DFT results

NbAs (space group No. 109), unsupported 1.13-nm-thick nanosheet with (112) faces, made, 10-atomic-layer slab, asymmetric termination, ordered N adsorption on the Nb-terminated top side at a coverage of 3.2 × 10¹⁴ atoms/cm²
functional: DFT (r2SCAN)
remark: magnetic here, unlike the bulk, perhaps spuriously
adsorbate height h_N measured from the film's topmost atom: 1.17 Å
closest contact distance from adsorbed nitrogen to any niobium atom: 1.90 Å